Calculations on InGa2BP4 (P-4m2) with N12-SX yield a theoretical electronic band gap of 1.3 eV.
Calculations on NbRh2 (P63/mmc) (on the lattice of NbCo2) with r2SCAN meta-GGA yield a mean nearest-neighbour distance of 2.507 Å and a mean Rh-site bond distance (CN = 6) of 2.409 Å.
Calculations on Mn6O (P-31m) (-2.25% uniaxial strain along [11-20]) with GGA-PBEsol yield a density of states N(E) averaged over approximately E_F ± 0.2 eV of 1.175 states/eV per atom, an E_strain of 4.591 meV/atom and a uniaxial normal stress (compression negative) of -6.451 GPa.
Calculations on WCo3 (P-6m2) with OFR2 yield a density of states N(E) averaged over approximately E_F ± 0.2 eV of 1.018 states/eV per atom, an average electron speed at the Fermi level of 2.970 10⁵ m/s, a spin polarization around the Fermi energy of -38.93 % and a maximum atom-resolved spin moment of 1.718 μB.
With PET-OMat-S (machine-learned potential), we obtain for PtNi2Ge4 (R-3m) (-1.2% biaxial strain in the (0001) plane) a cell volume per atom of 15 Å3/atom.
With PET-MAD-S 1.6 (machine-learned potential), we obtain for Li2MgI4 (Imma) a bulk modulus of 22 GPa.
With r2SCAN meta-GGA, we obtain for HgMnSeTe (P3m1) a total magnetic moment per atom of 1.2 μB per atom.
Calculations on In3AuAl3Ge2 (P-62m) (+2.4% biaxial strain in the (10-10) plane) with MACE-MPA-0 (machine-learned potential) yield a cell volume per atom of 21 Å3/atom.